DFT results

- bare Cu(111), (cyclopentadienyl)tris(dimethylamido)hafnium adsorbed on a full inhibitor layer of pivalic acid (bound by tBuCOOH → C5H9O2* + ½ H2; 3.4 per nm²), less one molecule per cell,, 1.48 nm² cell, gas at 10 Pa: transition-state theory on r2SCAN+rVV10 (remark: not checked against measurements; the inhibitors move aside, over an unknown barrier; with estimated vibrations) log10 of the equilibrium fractional coverage by the intact molecule, ignoring reactions (250 °C) -3.4